monoclinic PtCu3Zn (C2/m, No. 12) by PET-MAD-S 1.6 (machine-learned potential) -> lowest zone-center optical phonon frequency (negative if imaginary) 60.62 cm^-1
orthorhombic Ga2Al3P3Sb2 (Imm2, No. 44) by GGA-PBEsol -> lowest zone-center optical phonon frequency (negative if imaginary) 57.15 cm^-1
Ru5RhPt2 (P3m1) by PET-OMAD-S (machine-learned potential) -> lowest zone-center optical phonon frequency (negative if imaginary) 39.12 cm^-1
RhPt8Pd2 (C2/m) by GGA-PBEsol -> lowest zone-center optical phonon frequency (negative if imaginary) 81.86 cm^-1
rhombohedral Cu7Al6 (R-3m, No. 166) by EAM (force field) -> lowest zone-center optical phonon frequency (negative if imaginary) 46.73 cm^-1
Mo6Cr7 (R-3m) by r2SCAN meta-GGA -> lowest zone-center optical phonon frequency (negative if imaginary) 87.39 cm^-1
rhombohedral In3Al2P4Sb (R3m, No. 160) by PET-OMAD-S (machine-learned potential) -> lowest zone-center optical phonon frequency (negative if imaginary) 37.55 cm^-1
orthorhombic ordered Cd0.75Zn0.25Te (Pmc21, No. 26) by GGA-PBEsol -> lowest zone-center optical phonon frequency (negative if imaginary) 22.44 cm^-1
rhombohedral RbAu3Si (R3m, No. 160) by r2SCAN meta-GGA -> lowest zone-center optical phonon frequency (negative if imaginary) 44.65 cm^-1
Ta8Pd (I4/mmm) by MACE-MPA-0 (machine-learned potential) -> lowest zone-center optical phonon frequency (negative if imaginary) 71.91 cm^-1
tetragonal Hf2RuRh (P4/mmm, No. 123) by GGA-PBEsol -> lowest zone-center optical phonon frequency (negative if imaginary) 88.55 cm^-1
TaWMo2C4 (P3m1) by PET-OMat-S (machine-learned potential) -> lowest zone-center optical phonon frequency (negative if imaginary) 109.5 cm^-1